Computed values

Task: estimate the PBEsol result for a neutral Na vacancy in Na3OCl (space group Pm-3m) (35-atom cell).
Answer: total spin moment per cell 1 μ_B and maximum site-projected spin moment 0.312 μ_B

Task: estimate the PBEsol result for an arsenic dopant on a selenium site (site 1 of 4) in Cd$_3$Se$_4$Zn (space group P3m1, trigonal) (dopant: As, 25%) (remark: doubtful).
Answer: total spin moment per cell 0.162 μ_B and maximum site-projected spin moment 0.050 μ_B

Q: What does PBEsol give for a neutral nitrogen vacancy (next to 3 Al and 1 Ga) in Al$_3$GaIn$_2$N$_6$ (space group Cm, monoclinic) (36-atom supercell) (remark: doubtful)?
A: The total spin moment per cell is 0.315 μ_B and the maximum site-projected spin moment is 0.017 μ_B.

Q: What does PBE give for a sodium dopant on a magnesium site (site 2 of 2) in AlMg$_2$NbO$_6$ (space group R3, rhombohedral) (on 1 of 8 sublattice sites)?
A: The total spin moment per cell is 0.963 μ_B and the maximum site-projected spin moment is 0.111 μ_B.

Task: estimate the PBE+D2 result for a neutral germanium vacancy (site 2 of 2) in Ge$_3$N$_8$Si$_3$ (space group C2, monoclinic) (28-atom supercell).
Answer: total spin moment per cell 4 μ_B and maximum site-projected spin moment 0.450 μ_B

Q: What does PBE give for a neutral arsenic vacancy in CuAu-ordered AsGa$_2$P (32-atom supercell) (remark: doubtful)?
A: The total spin moment per cell is 0.039 μ_B and the maximum site-projected spin moment is 0.002 μ_B.

Task: estimate the r²SCAN+D3(BJ) result for a neutral Cu interstitial in TaCl2I2 (space group Immm) (30-atom cell).
Answer: total spin moment per cell 0.998 μ_B and maximum site-projected spin moment 0.253 μ_B

Task: estimate the PBEsol result for the neutral aluminum self-interstitial in Al$_4$MnTe$_8$Zn (space group P1, triclinic) (28-atom supercell).
Answer: total spin moment per cell 9 μ_B and maximum site-projected spin moment 3.948 μ_B

Q: What does PBE give for a neutral As vacancy (next to 1 B) in AlBAs2 (space group R3m) (28-atom cell)?
A: The total spin moment per cell is 0.998 μ_B and the maximum site-projected spin moment is 0.249 μ_B.

Q: What does r²SCAN+D3(BJ) give for substitutional nitrogen in a sheet of C (on 1 of 32 sublattice sites) (remark: doubtful: the moment doesn't fit the electron count, so bands are partly filled on this k-mesh)?
A: The total spin moment per cell is 0.556 μ_B and the maximum site-projected spin moment is 0.072 μ_B.

Q: What does PBEsol give for a nitrogen dopant on an oxygen site (next to 1 Ta) in Ba$_2$FeO$_6$Ta (space group P4/mmm, tetragonal) (dopant: N, 16.7%)?
A: The total spin moment per cell is 3.657 μ_B and the maximum site-projected spin moment is 2.944 μ_B.

Task: estimate the PBEsol result for a neutral silicon vacancy (site 1 of 2) in C$_2$PbSi (space group P3m1, trigonal) (32-atom supercell) (remark: doubtful: the moment doesn't fit the electron count, so bands are partly filled on this k-mesh).
Answer: total spin moment per cell 0.811 μ_B and maximum site-projected spin moment 0.070 μ_B